First-principles data

(111) cubic WAl surface (space group Fd3̄m), 10.8 Å thin film; PBEsol; electronic DOS in a window of about ±0.2 eV centered on the Fermi energy 0.523 states/eV per atom